DFT results

When an extra Al atom in amorphous SiOₓ with x = 1.5 (mean over cells' lowest sites) is calculated with r2SCAN+rVV10 on r2SCAN geometries (remark: not checked against measurements; the glass is a bond-switching model), the donor level (+/0) above E_v is 1.30 eV.

We ran PBEsol on the (201) twin grain boundary of β-Ga₂O₃ (remark: not checked against measurements; may depend on the cell's size) and found that its GBE (grain boundary energy) is 1.013 J m⁻².